First-principles data

We ran HSE06 at r²SCAN's lattice on the nitrogen–gallium complex (N_O–Ga_Hf) in HfZrO4 (space group Pc, no. 7) (polar o-phase, alternating Hf/Zr (001) layers, q = +3, 3-coordinate O site, defect point group C1) (remark: further local modes may be missing) and found that its bond length N-O (the shortest at the defect) is 1.292 Å.